DFT results

With r2SCAN+rVV10, we obtain for a trigonal SrMg2N2 (0001)/cubic GaAs (110) stack a work of separation of 0.654 J/m², a shortest distance across of 1.89 Å and an interface dipole of -1.05 eV.
Calculations on BaCuScS3 [Cmcm] with r2SCAN meta-GGA yield a density of 4.43 g/cm³, an energy above competing phases of -67 meV/atom and a cohesive energy of 5.03 eV/atom.
Calculations on SnSe on GaS with HSE06 with r2SCAN's spin-orbit shift yield a calculated lower sheet's gap of 3.30 eV and a calculated upper sheet's gap of 1.51 eV.
Calculations on Ge/AlAs0.75Sb0.25 on GaAs(110) with HSE06+SOC yield a hole barrier from the first layer into the second of 0.745 eV, a calculated first layer's gap of 0.711 eV and a calculated second layer's gap of 1.26 eV.
Calculations on R-3 Mo3Te4(11-20) on P-4m2 AlGaAs2(100) [zincblende (110)] with r2SCAN+rVV10 (remark: this method failed a lab check: work of separation) yield a work of separation of 0.542 J/m².
Calculations on Im-3m Li(100) on P63/mmc Ta2GaC(0001), fit 2 with r2SCAN+rVV10 yield a work of separation of 2.49 J/m², a shortest distance across of 2.45 Å and a contact potential of -1.43 eV.
With r2SCAN+rVV10, we obtain for a cubic ZrB12 (110)/1:2 ordered perovskite Ba3MgNb2O9 (11-20) stack a shortest distance across of 1.40 Å and an interface dipole of 2.32 eV.
Calculations on a NaCl-type GdSb (100)/4H SiC (0001)A stack with r2SCAN+rVV10 yield a shortest distance across of 2.33 Å.
With r2SCAN+rVV10, we obtain for a body-centered cubic Mo (110)/rutile-type CoF2 (110) stack, fit 4 a shortest distance across of 2.22 Å and an interface dipole of -1.10 eV.
With r2SCAN+rVV10 with HSE06 band edges, we obtain for the mullite-type Bi2Al4O9 (100)/tetragonal CuInS2 (110) interface, fit 2 a valence offset (film less substrate) of -1.54 eV and a conduction offset (film less substrate) of 1.13 eV.
With r2SCAN+rVV10 with HSE06 band edges, we obtain for the cubic SrSe (100)/cubic BeSe (110) interface a valence offset (film less substrate) of 0.831 eV and a conduction offset (film less substrate) of 0.435 eV.
With r2SCAN+rVV10, we obtain for the interface between AgMg (110) and matlockite-structured LaOBr (001) a spacing of 3.25 Å.